Crystal & Symmetry & System & measured & Functional & Result \\
\hline
ZnTe & P6422 & -2.4% biaxial strain in the (11-20) plane & unstrained ZnTe (F-43m): electron mass 0.124 m_e & r2SCAN & electron effective mass 0.09 m_e \\
RuZr2Si2 & Immm & - & - & PBEsol & density of states within about 0.2 eV of the Fermi level 0.563 states/eV per atom \\
Al2InC & P63/mmc & - & - & vdW-DF-C09 & density of states within about 0.2 eV of the Fermi level 0.136 states/eV per atom \\
Zr2Sc3N4 & R-3m & - & - & PBEsol & formation energy -1.84 eV/atom \\